| Compound | Space group | Case | Method | Calculated band gap [eV] |
|---|---|---|---|---|
| Sr$_{2}$Rh$_{4}$NiP$_{3}$ | P$\bar{4}$m2, No. 115 | (100)-plane biaxial strain: +2% | HSE06 | 0.00 |
| columbite cadmium metaniobate | - | - | HSE06 | 5.19 |
| SbIn3S4Te2 | Cm | +0.8% uniaxial strain along [001] | PBEsol | 1.38 |
| Ba$_{3}$SrNi$_{2}$As$_{2}$O$_{12}$ | P$\bar{4}$m2, No. 115 | - | PBEsol+DMFT | 0.00 |
| Na$_{2}$BaIrO$_{4}$ | I$\bar{4}$m2, No. 119 | - | r2SCAN | 0.86 |
| LuMoN$_{2}$ | R$\bar{3}$m, No. 166 | lattice parameters set to ScMoN$_{2}$ values | WC | 0.00 |
| VFe$_{5}$S$_{8}$ | Pm, No. 6 | external pressure of 10 GPa | PBEsol | 0.00 |
| Cs2KCrF6 | Fm-3m | - | HSE06 | 5.93 |